Simulation summary

formula	case	theory	remark	phonon-scattering resonance frequency f_res [THz]
4H-SiC	zirconium replacing carbon, 4H phase, Zr displaced from the quasi-cubic C site on relaxation, +1 charge state with 1 unpaired spin	PBEsol (partly with r²SCAN force constants) + T-matrix	not checked against measurements; the defect's scattering is probably a little low; a weak resonance can come from the cell's size; leaves out scattering by the defect's spin or reorientation; from a small supercell, whose images affect the defect strongly	4.2